Simulation summary

At the HISS level, Nb on Al's site in α-Al2O3 in R-3c (net spin 0 μB at charge +2 and 1 μB at charge +1) (remark: such values missed their lab check) shows a vertical emission energy if radiative (electron capture at charge +2) of 4.15 eV, a vertical photoionization energy (electron release from charge +1) of 6.76 eV, a vertical emission energy if radiative (hole capture at charge +1) of 2.68 eV and a vertical photoionization energy (hole release from charge +2) of 5.30 eV. According to hybrid DFT (HSE06), the Se–N complex (Se$_{Si}$–N$_{Si}$) in Si (total magnetization (μB): 0 for q = +1, 1 for q = 0) (remark: depends on the cell's size; such energies were too low in their lab check) has a vertical emission energy if radiative (electron capture at charge +1) of 0.06 eV, a vertical photoionization energy (electron release from charge 0) of 0.09 eV, a vertical emission energy if radiative (hole capture at charge 0) of 1.05 eV and a vertical photoionization energy (hole release from charge +1) of 1.08 eV.